DFT-r2SCAN gives Va(Al)^0 in Nd8Al3N6 (P-3m1) (remark: 4f moments left out) a total magnetic moment change ΔM upon vacancy formation of 0.00 μ_B.
G0W0 from r²SCAN (with r²SCAN's spin-orbit coupling added) gives La3O3(OH)Se (R-3m) a computed direct bandgap Eg,dir (G0W0 with SOC) of 4.47 eV and a computed G₀W₀+SOC gap difference Eg(direct) − Eg(fundamental) of 0.28 eV.
r²SCANh gives ThAl4C4 (I4/m) a computed direct band gap of 1.02 eV, a computed band gap including spin-orbit coupling of 0.56 eV, a ρ of 5.75 g/cc and a decomposition energy ΔEd (compound minus competing phases) of -28 meV/atom.
DFT-r2SCAN gives CsSrRu4As4 (P4/mmm) a rigidity modulus of 33 GPa and a Young's modulus of 84 GPa.